Calculated properties

| Compound | System | Method | Remark | Result |
|---|---|---|---|---|
| oxygen vacancy with 2 incorporated hydrogen atoms near the interface of amorphous Al₂O₃ on amorphous InGa₃Zn₂O₈ | d_int = 1.1 Å (in a-InGa₃Zn₂O₈, from interface #1) | TASK | one site in one model; one charge is only metastable; includes a wider rearrangement of the stack; the same calculation in HSE06 missed its lab check | transition level above valence band of amorphous InGa3Zn2O8 (+2/+1) 4.39 eV |
| Ga vacancy near the interface of amorphous HfO₂ on amorphous InGa₃Zn₂O₈ | d_int = 3.0 Å (in a-InGa₃Zn₂O₈, from interface #1) | HSE | one site in one model; the glass itself may hold the carrier; the defect moves or rebonds away from this site; includes a wider rearrangement of the stack; this method missed its lab check | transition level above valence band of amorphous InGa3Zn2O8 (+3/+2) 0.01 eV |